{"formula": "CrPt3", "sg": "P63/mmc", "case": "spiral magnetic structure, 90° turn angle", "xc": "AM05", "remark": "doubtful", "ΔE relative to the FM-initialised state [meV per Cr atom]": 6.435}